Computed values

PBE gives Ag1 Cu2 Ni1(10-10) surface (P-3m1) (9.2 Å thick layer) a work function Φ of 4.7 eV.